compound & functional & remark & energy of S in the substitutional position above its ground-state configuration there [eV] & energy of the S_Cu–v_Cu pair above the most favourable S configuration there [eV] & relative energy of the S interstitial or interstitialcy, referenced to the most stable S state there [eV] \\
\hline
in-plane diffusion of S in the Σ = 7 (321)[-111] symmetric tilt grain boundary of Cu (fcc) & DFT (r2SCAN) & this method missed its lab check & 0.00 & 0.29 & 0.46 \\